Formula & Space group & Case & Functional & Remark & Result & experiment \\
\hline
SnSiGe2 & I-42d & ε_[001] = +2%, uniaxial & B3PW91 & - & calculated energy gap 0.97 eV & - \\
intermetallic CoFe & P-6m2 & - & BLYP & - & heat of formation 0.18 eV atom⁻¹ & - \\
β-mercuric sulfide & - & - & PBEsol & doubtful & density 7.546 g cm⁻³ & density 7.73 g/cm³ (cubic, black, 293 K) \\
CaHfPd10 & P6/mmm & - & WC & - & average DOS within approximately ±0.4 eV of the Fermi level 0.751 states/eV per atom & - \\
MgVCrO4 & C2/c & - & PBE+U & - & atomic volume 11.0 Å^3/atom & - \\
orthorhombic lanthanum lutetium oxide & - & ε = +3% along [001], all other strain components zero & MACE-MPA-0+D3(BJ) (machine-learned potential) & - & strain energy per atom 9.738 meV/atom; tension-positive uniaxial stress 7.151 GPa & - \\
PbGe3Si2N8 & Pm & - & PBE0@PBE & - & calculated direct gap E_g,dir 3.161 eV & - \\
palladium platinum silicide Pd4Pt2Si3 & Amm2 & - & r2SCAN & - & density 11.57 g cm⁻³; average nearest-neighbor distance 2.445 Å; cell parameter a 3.612 Å; unit-cell parameter b 11.18 Å; lattice parameter c 6.401 Å; average Pt-site bond length (11 nearest neighbors) 2.726 Å & - \\